Calculations on an N atom (in C6H14NSi; bonded to 2 C and Si; accepting an H bond from O) of the adsorbed product of the step O-H* + SiMe3(NC4H8) → O-SiMe2(NC4H8)* + CH4 on a-SiO₂ with OH coverage of 4.1 nm⁻² (surface concentration Γ = 0.69 nm⁻²) with HSE06 ΔSCF on r2SCAN+rVV10 geometries (remark: not checked against measurements; one small patch, and a learned potential made the glass; the surface is metastable, as it has a lower form; the product may have lower forms) yield a core-level N 1s binding-energy shift (relative to N bonded to 2 C and Si in gaseous SiMe3(NC4H8)) of 0.90 eV.